DFT results

- MgPtSn (10-10) surface (space group P-62m), 10.7 Å film: DFT-PBEsol N(E) within ~0.2 eV of EF 0.378 states/eV per atom
- HgC₄N₂H₄Br₂ (100) surface (space group C2/m), 17.9 Å film: DFT-PBEsol ionization potential 5.8 eV
- Fr₄RbBr₅ (space group Immm): DFT-PBEsol (remark: without LO-TO splitting) highest Γ-point phonon frequency 93 cm^-1
- defect chalcopyrite CdAl2Se4 (space group I-4), Ga substituting for Al (site 1 of 2), 1 in 10: DFT-PBEsol substitution energy E_sub 0.7 eV
- Nb4B2SnAs (space group P-6m2): DFT-PBEsol bulk modulus B 182 GPa
- Ge₂AlTaO₆, freestanding sheet: LDA+U conduction band minimum below the vacuum level 3.3 eV
- Cu2HgI4 (space group P-42m), neutral I vacancy, 28-atom cell, from the pure elements: DFT-PBEsol defect formation energy 1.7 eV
- Mn₃Fe₂Co₂ (space group R-3m): hybrid DFT (HSE06) N(E) within ~0.2 eV of EF 1.074 states/eV per atom
- Sr2Cu2ScAlN2 (space group Imma): SOGGA11 N(E) within ~0.4 eV of EF 0.264 states/eV per atom
- La5Si3O (space group Fmmm), S substituting for O, 1 in 4: WC (remark: doubtful: it includes the strain energy of another functional's geometry) substitution energy E_sub 3.0 eV
- Mg2ZnGa9 (space group P4/mmm): DFT-PBEsol N(E) within ~0.4 eV of EF 0.354 states/eV per atom
- RhCo4Ga5 (space group P4/mmm), neutral Co vacancy (next to 6 Co and 8 Ga), 40-atom cell: r2SCAN+rVV10 N(E) within ~0.4 eV of EF 0.416 states/eV per atom, DOS spin polarization near EF 14.76 %, maximum local spin moment 0.795 Bohr magnetons
- Cu2InSeS2 (space group Cc), (010) surface, 5.8 Å film: hybrid DFT (HSE06) N(E) within ~0.2 eV of EF 0.441 states/eV per atom
- YNiCuSi2 (space group I-4m2): DFT (LDA) N(E) within ~0.2 eV of EF 0.386 states/eV per atom
- Hf4CuP (space group P4/mcc), (101) surface, 6.0 Å film: BEEF-vdW N(E) within ~0.2 eV of EF 1.133 states/eV per atom
- Nb3S2 (space group I4/mmm): rev-vdW-DF2 N(E) within ~0.4 eV of EF 0.558 states/eV per atom
- Mg₅Pt₆In (001) surface (space group Immm), 12.5 Å film: DFT (r2SCAN) N(E) within ~0.2 eV of EF 0.370 states/eV per atom
- W₂MoSiC₄ (space group P3m1), neutral V_C (next to 3 Mo and 1 W), 32-atom cell: hybrid DFT (HSE06) N(E) within ~0.4 eV of EF 0.386 states/eV per atom
- CdHg3ZnTe5 (space group Cm), neutral Te vacancy (site 2 of 5), 30-atom cell, from the pure elements: mBEEF (remark: doubtful: it includes the strain energy of another functional's geometry) defect formation energy 1.3 eV
- Y4RuCu2Zn (space group R-3m), Co substituting for Cu, 1 in 8: DFT (r2SCAN) lattice parameter along the a axis 4.903 Å, c 23.96 Å, average distance from the dopant site to its 14 nearest neighbors 3.174 Å, relative change in volume per atom -0.654 %
- Sr2Au4AgGa3 (space group C222), Zn substituting for Ga (4-fold site), 1 in 9: DFT-PBEsol N(E) within ~0.4 eV of EF 0.410 states/eV per atom
- Hf₃Ir₂Au₃ (space group P-62m), neutral V_Ir, 24-atom cell: r2SCAN+D3(BJ) N(E) within ~0.4 eV of EF 0.515 states/eV per atom
- MgZn2O3 (space group Pmn21), (010) surface, 9.6 Å film: DFT (r2SCAN) conduction band minimum below the vacuum level 3.3 eV
- YScAgCu (space group F-43m), (110) surface, 9.7 Å film: DFT-PBEsol specific surface energy 1.2 J/m²
- Au₆CuInSn₈ (space group P-3m1), neutral Cuᵢ, 48-atom cell: hybrid DFT (HSE06) N(E) within ~0.4 eV of EF 0.308 states/eV per atom
- SrHN (space group Cmcm): DFT-PBEsol volume 15 Å3/atom
- ordered Ge₀.₂Si₀.₈ (001) surface (space group I4₁/amd), 13.7 Å film, hydrogen-capped: MS-B86bl (remark: doubtful: it includes the strain energy of another functional's geometry) E_surf with the bulk solid and H₂ molecules as reference states 0.496 J/m²
- Ti₈N₃O (space group C2/m), Se_N (site 1 of 2), 1 in 9: DFT-PBEsol substitution energy E_sub 4.0 eV
- Ti5Sn3 (space group P63/mcm), Y substituting for Sn, 1 in 12: hybrid DFT (HSE06) substitution energy E_sub 3.5 eV
- TiWMo2Se4Te4 (space group Cm): PET-OMAD-S (machine-learned potential) (remark: doubtful: it includes the strain energy of another functional's geometry) heat of formation -0.5 eV per atom
- Cd₄ZnSeTe₄ (space group Cm): DFT (LDA) theoretical largest energy gap near the Fermi level 0.431 eV, theoretical ε(lowest unoccupied) − ε(highest occupied) 0.431 eV
- Ti₄W₄C₅ (space group R3m), B_C (site 2 of 3), 1 in 10: DFT (r2SCAN) lattice parameter along the a axis 6.047 Å, c 14.77 Å, average distance from the dopant site to its 6 nearest neighbors 2.168 Å, relative change in volume per atom 0.792 %